Formula & Space group & Case & measured & Theory & Remark & Result \\
\hline
CuAl3As2Se2 & P-4m2 & O_As & - & HSE06 & further charges may be stable & transition level above valence band (+1/-1) 1.04 eV; transition level below conduction band (+1/-1) 0.99 eV \\
red copper oxide & I41/amd & (112) facet, top layer Cu, then O, from the bulk band edges & Cu2O (Pn-3m): ionisation energy 5.15 eV (photoemission threshold) & r2SCAN & - & ionization energy 5.6 eV \\
B-Ta2O5 & C2/c & Au on Ta's site & - & DD-RSH-CAM & - & emission width at 300 K (electron capture at charge -1) 0.77 eV \\
orthorhombic lanthanum lutetium oxide & - & Lu_i & - & HSE06 & - & transition level above valence band (+3/+2) 4.52 eV; transition level below conduction band (+3/+2) 1.84 eV; transition level above valence band (+2/+1) 4.87 eV; transition level below conduction band (+2/+1) 1.49 eV; transition level above valence band (+1/0) 5.08 eV; transition level below conduction band (+1/0) 1.28 eV \\
β-gallium sesquioxide & C2/m & Au_Ga, site multiplicity 4, Wyckoff letter i, coordinates 0.34, 0, 0.19 & - & HSE06 & - & transition level above valence band (+2/+1) 1.31 eV; transition level below conduction band (+2/+1) 2.89 eV; transition level above valence band (+1/0) 2.01 eV; transition level below conduction band (+1/0) 2.20 eV; transition level above valence band (0/-1) 3.20 eV; transition level below conduction band (0/-1) 1.01 eV \\
intermetallic Ca5MgIn4 & P4/mmm & (100) facet, top layer In (out of MgIn4), then 5 Ca & - & r2SCAN & - & work function 3.3 eV \\
beta-bismuth sesquioxide & - & V_O, on the 8e position, fractional coordinates 0.18, 0.21, 0.55 & - & DD-RSH-CAM & further charges may be stable & transition level above valence band (+2/0) 3.05 eV; transition level below conduction band (+2/0) 0.22 eV \\
ZnBeSi2N4 & I-4 & Zn vacancy & - & r2SCAN with HSE06 band edges & - & zero phonon line (electron capture at charge -1) 2.58 eV; relaxation energy (electron capture at charge -1) 0.78 eV; mean phonon energy (electron capture at charge -1) 91 meV; lower bound on the Huang Rhys factor (electron capture at charge -1) 8.6; classical barrier to nonradiative capture (electron capture at charge -1) 1.05 eV; emission peak if radiative (electron capture at charge -1) 1.81 eV \\